Computed values

When KLaSe4 (potassium lanthanum selenide) in P4/nbm is calculated with r²SCAN+rVV10 shifted to the HSE06 gap, the ordinary refractive index at 589 nm is 2.99 and the RI at 589 nm (along c) is 2.33.
We ran r2SCAN on the Ni-Ag-Zn compound Ni3AgZn4 in R-3m and found that its main component Vzz of the EFG tensor at Ag is 0.68 ×10²¹ V/m² and its ηQ(Ag) is 0.00.
We ran r2SCAN on Fe2TiSi (iron titanium silicide) in P4/mmm and found that its ħω_p is 0.70 eV, its RMS Fermi velocity is 2.07 ×10⁵ m/s, its figure of merit ρ0λ is 300 ×10⁻¹⁶ Ω m², its lowest plasma frequency ωp is 0.68 eV, its max. plasma freq. is 0.71 eV and its resistivity × MFP along the best axis is 216 ×10⁻¹⁶ Ω m².
When LiLuPdSi in F-43m is calculated with r2SCAN, the average Bader volume of Li is 3.3 Å³, the average Bader volume of Lu is 14.6 Å³, the average Bader volume of Pd is 22.4 Å³ and the average Bader volume of Si is 23.1 Å³.
We ran r²SCAN+rVV10 on AsK2S5U in Cmc21 and found that its barycentre of the filled part of the As 4s band referenced to the valence band edge Ev is -10.14 eV, its As 4p PDOS per atom integrated over occupied states is 2.6, its S 3p PDOS per atom integrated over occupied states is 4.6 and its barycentre of the filled part of the S 3p band referenced to the valence band edge Ev is -2.29 eV.
We ran r2SCAN on Li4GaTaO6 in C2 and found that its energy offset between the first and second valence bands is 0.01 eV.
When Pb2Cl3F in C2/m is calculated with r²SCAN+rVV10, the mh* (3° from c) is 1.5 m0, the hole eff. mass (b direction) is 3.0 m0 and the mh* (3° from a*) is 6.4 m0.
When the V-Ni-Pt compound VNi4Pt4 in I4/mmm is calculated with r2SCAN, the enthalpy of formation is -0.28 eV per atom.
When TiPtGa2 in P4/mmm is calculated with r2SCAN, the reflectivity (450 nm) is 46 %, the reflectivity (550 nm) is 52 %, the reflectivity (633 nm) is 52 % and the reflectivity (650 nm) is 52 %.
We ran r2SCAN on the Ni-Rh-Pt compound Ni9RhPt2 in P4/mmm and found that its average volume per atom is 11.8 Å^3/atom.
We ran r2SCAN on Ca2YGaO (calcium yttrium gallium oxide) in P4/mmm and found that its C11 is 139 GPa, its C12 is 27.6 GPa, its C13 is 37.2 GPa, its C33 is 145 GPa, its C44 is 63.3 GPa and its C66 is 51.2 GPa.
When ScZn2Ge (scandium zinc germanide) in P4/mmm is calculated with r2SCAN, the Sc 3d PDOS per atom integrated over occupied states is 2.3, the EF-referenced center of mass of the occupied Sc 3d partial DOS is -2.19 eV, the Zn 3d PDOS per atom integrated over occupied states is 10, the EF-referenced center of mass of the occupied Zn 3d partial DOS is -7.68 eV, the Ge 4s PDOS per atom integrated over occupied states is 1.6 and the EF-referenced center of mass of the occupied Ge 4s partial DOS is -8.93 eV.
When AlBaN5O3Si4 in Cmc21 is calculated with r2SCAN, the shear modulus G is 81.8 GPa, the Young's modulus of elasticity is 207 GPa, the Poisson ratio is 0.27, the density ρ is 3.62 g/cm^3, the B is 147 GPa and the universal anisotropy index (5G_V/GR + KV/KR − 6) is 0.57.
We ran r2SCAN on the Mo-Pd-Pt compound MoPd6Pt in Amm2 and found that its unsigned on-site spin magnetic moment (Mo, w/ SOC) is 0.37 μB and its net spin magnetic moment including spin–orbit interaction is 0.53 μB per formula unit.
We ran r²SCAN+rVV10 on C15H18N4O3 in P21 and found that its nearest-neighbour C–H distance is 1.08 Å, its NN N–N separation is 1.14 Å, its nearest-neighbour C–O distance is 1.23 Å, its nearest-neighbour C–N distance is 1.35 Å and its NN C–C separation is 1.39 Å.
We ran r²SCAN shifted to the HSE06 gap on La3AuSnS7 in P63 and found that its ordinary refractive index at 589 nm is 2.82 and its RI at 589 nm (along c) is 2.74.
We ran r²SCAN+rVV10 on C12H4F4I2N2 in P-1 and found that its nearest-neighbour C–H distance is 1.08 Å, its nearest-neighbour C–N distance is 1.16 Å, its nearest-neighbour C–F distance is 1.33 Å, its NN C–C separation is 1.39 Å and its nearest-neighbour C–I distance is 2.08 Å.
We ran r2SCAN on La2InGaO6 (lanthanum indium gallium oxide) in P21/c and found that its In 5p PDOS per atom integrated over occupied states is 0.7, its barycentre of the filled part of the In 5p band referenced to the valence band edge Ev is -2.74 eV, its Ga 4s PDOS per atom integrated over occupied states is 0.5, its barycentre of the filled part of the Ga 4s band referenced to the valence band edge Ev is -5.36 eV, its Ga 4p PDOS per atom integrated over occupied states is 0.7 and its barycentre of the filled part of the Ga 4p band referenced to the valence band edge Ev is -3.08 eV.
We ran r2SCAN on Ti6PdN (titanium palladium nitride) in P-1 and found that its average volume per atom is 15.1 Å^3/atom.
When the Co-Pt compound CoPt2 in Cmcm is calculated with r2SCAN, the average volume per atom is 14.2 Å^3/atom.
When In4B6O15 in R3 is calculated with r²SCAN shifted to the HSE06 gap, the long-wavelength refractive index is 1.62, the electronic contribution to the dielectric constant is 2.62, the n(589 nm) is 1.64, the Δn (long-wavelength limit) is 0.024, the refractive-index anisotropy at 589 nm is 0.025 and the V-number is 57.
When CeCo3B2 (cerium cobalt boride) in P6/mmm is calculated with r2SCAN, the C_abs/V of a small sphere in water (400–700 nm) is 12 μm²/μm³ and the C_abs/V of a small sphere in water (700–1350 nm) is 3.7 μm²/μm³.
We ran r2SCAN on C6H11NO2 in P-1 and found that its r2SCAN Eg w/o SOC is 5.35 eV.
We ran r²SCAN+rVV10 shifted to the HSE06 gap on C17H14O6 in P-1 and found that its E_onset (direct absorption, α = 1/μm) is 3.44 eV, its theoretical absorption onset relative to the band gap is 0.38 eV, its E_onset (direct absorption, α = 10/μm) is 3.47 eV, its optical absorption coefficient for vertical transitions at a wavelength of 589 nm is 0.00 per μm and its theoretical maximum power conversion efficiency of a 0.5 μm thick solar cell from direct absorption is 1.6 %.